carbon in #227, Ni(C) center, charge -1, 3 unpaired electrons / DFT (PBEsol) (remark: its small supercell probably lowers the symmetry; from a small supercell, whose images affect the defect strongly) / on-site force constant of Ni along the softest direction 35.4 eV/Å² / on-site IFC of Ni (intermediate axis) 35.4 eV/Å² / Ni self-force constant along the stiffest principal axis 35.6 eV/Å²
diamond-cubic Ge in Fd-3m, interstitial Ni, neutral / r2SCAN meta-GGA (remark: rough, as an atom is too loosely held to be harmonic) / on-site force constant of Ni along the softest direction 0.9 eV/Å² / on-site IFC of Ni (intermediate axis) 4.7 eV/Å² / Ni self-force constant along the stiffest principal axis 4.7 eV/Å²
beta-carborundum, Ni(Si) center, charge +2 / HSE06 hybrid DFT (remark: from a small supercell, whose images affect the defect strongly) / diagonal element of the isotropic on-site force-constant matrix of Ni 16.5 eV/Å²
cubic boron monoarsenide, Ni(B) center, charge -1, 2 unpaired electrons / DFT (PBEsol) (remark: from a small supercell, whose images affect the defect strongly; sensitive to a small gap between the defect's levels) / on-site force constant of Ni along the softest direction 13.9 eV/Å² / on-site IFC of Ni (intermediate axis) 13.9 eV/Å² / Ni self-force constant along the stiffest principal axis 18.9 eV/Å²
B3 aluminium antimonide, Ni(i) center, neutral / DFT (PBEsol) / on-site force constant of Ni along the softest direction 1.1 eV/Å² / on-site IFC of Ni (intermediate axis) 4.2 eV/Å² / Ni self-force constant along the stiffest principal axis 4.2 eV/Å²
MgO in Fm-3m, Ni on Mg's site, neutral, 2 unpaired electrons / r2SCAN meta-GGA / diagonal element of the isotropic on-site force-constant matrix of Ni 12.7 eV/Å²
zinc-blende GeSi in F-43m, interstitial Ni, ordered model, neutral / r2SCAN meta-GGA (remark: rough, as an atom is too loosely held to be harmonic) / on-site force constant of Ni along the softest direction 1.2 eV/Å² / on-site IFC of Ni (intermediate axis) 6.9 eV/Å² / Ni self-force constant along the stiffest principal axis 6.9 eV/Å²